Computed values

InGaSeTe in R3m
functional: LDA
formation enthalpy: -0.36 eV/atom

Na5LiS6 in Amm2
functional: HSE06@PBE
calculated direct gap E_g,dir: 2.690 eV

Nb2Se5 in I4/mmm, at a pressure of 4 GPa
functional: CHGNet 0.3.0 (machine-learned potential)
volume: 38.4 Å3/atom

GeSi2O6 in C222, +1% strain applied along the [001] axis
functional: PBEsol
d_max from O to its first coordination shell: 1.734 Å
avg. transverse strain ε_T: -0.431 %